We ran HSE06 ΔSCF on r²SCAN+rVV10 geometries on a surface Hf atom (bonded to 6 O, and to O of the adsorbate; 3.2 Å below the adsorbate-free surface's top heavy atom) beside intact adsorbed acetic acid on amorphous HfO2 with 6.7 OH per nm² (coverage 0.84 per nm²) (remark: its lab check passed, but had no case like this; one small patch, and a learned potential made the glass; its calibration, in a metal, may not carry over; less sure for a transition metal in a compound) and found that its Hf 4f7/2 XPS peak position on a binding-energy scale zeroed at the adsorbate-free surface's vacuum level and calibrated with one measured line is 20.90 eV.
We ran r²SCAN ΔSCF on r²SCAN+rVV10 geometries on a Hf atom (in Cl3GaHHfO2; bonded to O and 3 Cl, and to O of the surface) of the adsorbed product of the step Ga-O-H* + HfCl4 → Ga-O-HfCl3* + HCl (earlier: GaMe3 binds at O-H and loses Me as CH4, then H2O replaces the grafted group's Me with OH, releasing CH4 (twice)) on silanol-terminated SiO₂ (α-cristobalite, (101) face) with 4.9 single ≡Si–OH sites per nm² (surface coverage 0.61 nm⁻²) (remark: its lab check passed, but had no case like this; its calibration, in a metal, may not carry over; the product may have lower forms; less sure for a transition metal in a compound) and found that its Hf 4f7/2 XPS peak position on a binding-energy scale zeroed at the adsorbate-free surface's vacuum level and calibrated with one measured line is 22.63 eV.